DFT results

thorium hafnium telluride (Th2HfTe6) in P-31m by r2SCAN+rVV10 -> net magnetization 0.0 Bohr magnetons per atom
strontium calcium manganese oxide (SrCaMn2O6) in Pmn2_1 by r2SCAN -> computed min. direct gap 1.29 eV
MnP in P4/nmm by r2SCAN -> net magnetization 0.0 Bohr magnetons per atom; vs experimental value: MnP (MnP type, Pnma): saturation moment per atom 0.65 μB (saturation magnetisation)
Li2WO4 in P2/c by HSE06 -> computed bandgap 5.1 eV; vs experimental value: Li2WO4 (R-3): optical gap 3.5 eV (indirect-transition Tauc fit, Kubelka-Munk Tauc plot)
YMn6Ge2 in I4/mmm by r2SCAN+rVV10 -> maximum local magnetic moment 3.75 μ_B, μ_0M_s 0.58 T, magnitude of the spin polarisation P at the Fermi energy 10 %
RbCoF4 in Aem2 by r2SCAN+U -> formation energy per atom -2.5 eV atom⁻¹
La-Ag-Au compound LaAgAu in Cmcm by r2SCAN -> density 10.18 g/cc, decomposition energy (negative if stable) 15 meV/atom, E_coh 4.03 eV atom⁻¹, N(EF) 0.64 per eV per atom
CsLuPoTe in I2_12_12_1 by HSEsol -> formation energy per atom -1.2 eV atom⁻¹